regular C-C bond site near the 4H-SiC/SiO₂ interface (polar (0001)/(000-1) faces, model 4), 1.1 Å into the 4H-SiC from interface 1, the Si face, (0001), of 4H-SiC against SiO2, at a site bonded to 1 C + 3 Si; hybrid DFT (HSE06) (remark: one site in one model); shortest distance across the site, C-C (charge state -1) 1.53 Å